formula, functional, shortest C–Ir bond length between adsorbate and surface [Å], shortest O–Ir bond length between adsorbate and surface [Å], C–H bond length in the adsorbate [Å], adsorbate C–C bond length [Å], longest intra-adsorbate C-O bond length [Å]
adsorbed CHC(O)O on Ir(100), rev-vdW-DF2, 2.08, 2.10, 1.10, 1.48, 1.43